Computed values

Within PET-OMat-S (machine-learned potential), antiperovskite InNTi3 (biaxially strained by +2% in the (001) plane, cell otherwise fixed) is found to have a strain energy of 10.15 meV/atom and a mean biaxial stress (tension positive) of 5.302 GPa.
Within GGA-PBEsol, P2PbPd7 (I4/mmm, tetragonal) (biaxially strained by +2.4% in the (001) plane) is found to have a strain energy of 15.48 meV/atom and a mean biaxial stress (tension positive) of 6.219 GPa.
Co3Pt2 (P-3m1) (-1.5% biaxial strain in the (0001) plane) was studied in EAM (force field), where its strain energy equals 6.104 meV/atom and its mean biaxial stress (tension positive) equals -5.113 GPa.
Within MACE-MPA-0+D3(BJ) (machine-learned potential), Bi3As5Te6 (Pm) (+1% biaxial strain in the (001) plane) is found to have a strain energy of 0.924 meV/atom and a mean biaxial stress (tension positive) of 0.527 GPa.
Within SevenNet-0 (machine-learned potential), F4O2Rb2Te (I4/m, tetragonal) (uniaxial strain ε = -1.5% along [100]) is found to have a strain energy of 0.192 meV/atom and a uniaxial stress (tension positive) of -0.186 GPa.
Ruddlesden-Popper Ba2O4Zr (under +3% shear between [001] and [100]) was studied in vdW-DF2, where its strain energy equals 2.303 meV/atom and its shearing stress equals 1.367 GPa.
Within PET-MAD-S 1.6 (machine-learned potential), cubic S2Ti (uniaxial strain ∥ [001]: -2.4%, transverse dimensions constant) is found to have a strain energy of 3.306 meV/atom and a uniaxial stress (tension positive) of -2.250 GPa.
Au2Cu3Pd3 (Cmmm, orthorhombic) (biaxially strained by +2% in the (001) plane, cell otherwise fixed) was studied in r2SCAN meta-GGA (remark: doubtful), where its strain energy equals 11.55 meV/atom.
Within PET-OMat-S (machine-learned potential), AsB2P (P3m1, trigonal) (biaxially strained by +2.4% in the (0001) plane, cell otherwise fixed) is found to have a strain energy of 17.19 meV/atom and a mean biaxial stress (tension positive) of 8.566 GPa.
Within MACE-MPA-0 (machine-learned potential), NiGe2 (Cmce) (+2% biaxial strain in the (010) plane, other dimensions held) is found to have a strain energy of 9.006 meV/atom and a mean biaxial stress (tension positive) of 4.442 GPa.
C6Cl2N2S4 (P21/c) (-1.2% biaxial strain in the (001) plane) was studied in PET-OMat-S+D3(BJ) (machine-learned potential), where its strain energy equals 0.292 meV/atom and its mean biaxial stress (tension positive) equals -0.271 GPa.
Ga2GeIn2O8 (C2/m, monoclinic) (biaxially strained by -3% in the (001) plane) was studied in r2SCAN meta-GGA, where its strain energy equals 19.88 meV/atom and its mean biaxial stress (tension positive) equals -7.927 GPa.
Within PET-MAD-S 1.6 (machine-learned potential), tetragonal CaO3Ti (I4/mcm, tetragonal) (under +0.75% shear between [100] and [001]) is found to have a strain energy of -3.965 meV/atom and a shearing stress of 0.345 GPa.
FePd6Sb (P4/mmm, tetragonal) (biaxially strained by +1.5% in the (001) plane) was studied in SevenNet-0 (machine-learned potential), where its strain energy equals 2.639 meV/atom and its mean biaxial stress (tension positive) equals 1.669 GPa.
GeSi3TiZr (C2, monoclinic) (uniaxial strain ε = +3.6% along [001]) was studied in PET-MAD-S 1.6 (machine-learned potential), where its strain energy equals 14.41 meV/atom and its uniaxial stress (tension positive) equals 7.907 GPa.
Al5Co2CuPtRu (Cm, monoclinic) (uniaxial strain ε = -3% along [010]) was studied in SevenNet-l3i5 (machine-learned potential), where its strain energy equals 5.725 meV/atom and its uniaxial stress (tension positive) equals -4.190 GPa.
Within MACE-MPA-0 (machine-learned potential), Co4Ga (I4/m) (-3.6% biaxial strain in the (001) plane) is found to have a strain energy of 23.81 meV/atom and a mean biaxial stress (tension positive) of -10.23 GPa.
Mg2O7V2 (P-1, triclinic) (biaxially strained by -1.5% in the (001) plane) was studied in PET-OMAD-S (machine-learned potential), where its strain energy equals 3.009 meV/atom and its mean biaxial stress (tension positive) equals -2.639 GPa.
Within r2SCAN meta-GGA, Br3Ca2Cl4Cs4I (Amm2, orthorhombic) (uniaxial strain ∥ [010]: +1%, transverse dimensions constant) is found to have a strain energy of 0.287 meV/atom and a uniaxial stress (tension positive) of 0.351 GPa.
Within CHGNet 0.3.0 (machine-learned potential), AuInS2 (P42/m, tetragonal) (biaxially strained by +1% in the (001) plane) is found to have a strain energy of 0.188 meV/atom and a mean biaxial stress (tension positive) of 0.097 GPa.
monoclinic Bi2O3 (uniaxial strain ε = +1% along [100]) was studied in SevenNet-l3i5 (machine-learned potential), where its strain energy equals 0.277 meV/atom and its uniaxial stress (tension positive) equals 0.515 GPa.
Cd5Hg3Se6Te2 (R3m, rhombohedral) (uniaxial strain ε = -0.75% along [1-100]) was studied in r2SCAN meta-GGA, where its strain energy equals 0.179 meV/atom and its uniaxial stress (tension positive) equals -0.272 GPa.
GdScSi (I4/mmm, tetragonal) (biaxially strained by +1.5% in the (001) plane) was studied in MACE-MPA-0 (machine-learned potential), where its strain energy equals 4.600 meV/atom and its mean biaxial stress (tension positive) equals 2.089 GPa.
Bi4Pt4Ti3 (I-42m, tetragonal) (biaxially strained by +2% in the (100) plane, cell otherwise fixed) was studied in GGA-PBEsol, where its strain energy equals 12.90 meV/atom and its mean biaxial stress (tension positive) equals 4.524 GPa.